In2SeS (Pm), +1.2% biaxial strain in the (001) plane | PBE+D3(BJ) | longest center-to-vertex distance in the S coordination polyhedron 2.566 Å | (001) out-of-plane strain -0.938 %
trigonal mercury monoxide (P3221, trigonal) | PBE+D3(BJ) (remark: without LO-TO splitting) | highest Γ-point phonon frequency 552 cm⁻¹
RbGeBrI2 (Cm), +1.2% uniaxial strain along [001] | GGA-PBEsol | average lateral strain -0.126 %
rhombohedral ordered Si0.5Ge0.5 (R-3m, rhombohedral) | LAK | second-order elastic constant C33 182.7 GPa | second-order elastic constant C44 58.83 GPa
BaSrTi2O6 (P4mm) | GGA-PBEsol (remark: doubtful) | optical birefringence (extraordinary minus ordinary) -0.076
hexagonal ordered Nb0.5Ta0.5P (P-6m2, hexagonal), uniaxially strained by -3% along [1-100] | GGA-PBE | V/N 15.8 Å³ per atom
rhombohedral Au4GaPb (R3, rhombohedral), P = 3 GPa | GGA-PBEsol | volume strain εV -2.951 %
Pb2GeSiO8 (Pm), on the lattice of Sn2GeSiO8 | GGA-PBE | calculated energy gap 0.66 eV